MgCu2SiOTe3 (Cm) / MACE-MPA-0 (machine-learned potential) / shear modulus (Hill average) 16.45 GPa / Young's modulus (Hill average) 43.02 GPa / Poisson's ratio (Hill average) 0.308 / longitudinal speed of sound in a polycrystal 3.399 km/s / transverse speed of sound in a polycrystal 1.792 km/s / elastic Debye temperature 208.4 K
ordered Sn0.5Ge0.5O (P4mm), biaxially strained by -4.5% in the (001) plane / DFT-LDA / calculated band gap 0.00 eV
W2MnS4Se2 (P3m1) / r2SCAN+rVV10 (remark: not the ground state) / formation energy -0.80 eV per atom
LaYCuZn (F-43m) / AM05 / volume 22.4 Å³ per atom